{"formula": "GeInLa", "sg": "P6_3/mmc", "xc": "PBEsol", "volumetric mass density [g/cc]": 7.147, "mean NN distance [angstrom]": 2.874, "cell parameter a [angstrom]": 4.545, "c lattice constant [angstrom]": 8.479, "average of the 3 shortest interatomic distances from the In site [angstrom]": 2.624}